When CaPbHfZrO₆ (Cm) is calculated with r²SCAN, the hole mass (harmonic mean over directions) is 1.805 m_e and the highest zone-centre vibration of the computed cell is 790.5 cm⁻¹.
We ran r2SCAN+rVV10+SOC on Sn₃SiGe₄ (Amm2) and found that its volume is 26.6 Å³ per atom.
We ran GGA-PBEsol on NaTlFe2S4 (C2) and found that its bulk modulus is 29 GPa.
When KGeO6I (P312) (-1.2% uniaxial strain along [1-100]) is calculated with r2SCAN+D3(BJ), the calculated band gap is 3.57 eV.